SevenNet-l3i5 (machine-learned potential) predicts that Ti₄WRu₃ (P4/mmm) has a Hill shear modulus of 52.36 GPa, a polycrystalline Young's modulus (Hill) of 145.6 GPa, a single-crystal elastic constant C11 of 315.2 GPa, a single-crystal elastic constant C12 of 180.3 GPa, a single-crystal elastic constant C13 of 178.4 GPa and a single-crystal elastic constant C33 of 286.7 GPa.

GGA-PBEsol gives Ba₂ScAsO₆ (Fm3̄m) a Hill shear modulus of 104.1 GPa, a polycrystalline Young's modulus (Hill) of 256.6 GPa, a single-crystal elastic constant C11 of 279.4 GPa, a single-crystal elastic constant C12 of 100.3 GPa and a single-crystal elastic constant C44 of 115.1 GPa.

GGA-PBEsol gives BaCaAg2P2 (P-3m1) a Hill shear modulus of 37.61 GPa, a polycrystalline Young's modulus (Hill) of 94.48 GPa, a single-crystal elastic constant C11 of 143.6 GPa, a single-crystal elastic constant C12 of 50.64 GPa, a single-crystal elastic constant C13 of 37.44 GPa and a single-crystal elastic constant C33 of 76.09 GPa.

PET-OMat-S (machine-learned potential) predicts that ZrTaAs₂ (P6̄m2) has a Hill shear modulus of 57.18 GPa, a polycrystalline Young's modulus (Hill) of 150.1 GPa, a single-crystal elastic constant C11 of 173.2 GPa, a single-crystal elastic constant C12 of 96.62 GPa, a single-crystal elastic constant C13 of 119.5 GPa and a single-crystal elastic constant C33 of 192.3 GPa.